DFT results

Compound & Symmetry & Functional & Volume [Å³/atom] \\
\hline
Ba2CaSnTe4 & P2/m & r²SCAN & 38.2 \\